{"compound": "Ti₂Mo₂Ge₃Si₅", "space_group": "Amm2", "method": "MACE-MPA-0 (machine-learned potential)", "mean atomic volume [Å³ per atom]": 14}
{"compound": "La2PdSi6", "space_group": "Amm2", "method": "PET-OMat-S (machine-learned potential)", "mean atomic volume [Å³ per atom]": 21}
{"compound": "Nb₈C₃N₅", "space_group": "Amm2", "system": "+1.5% uniaxial deformation along [010]", "method": "MACE-MPA-0 (machine-learned potential)", "mean atomic volume [Å³ per atom]": 11}
{"compound": "Ir₂TlPb₂", "space_group": "P3̄m1", "system": "+1.2% uniaxial deformation along [0001]", "method": "PET-OMat-S (machine-learned potential)", "mean atomic volume [Å³ per atom]": 23}